Simulation summary

Ba2VO4 (P21/c, no. 14) by r2SCAN+U → size of the bipolar splitting 0.00 eV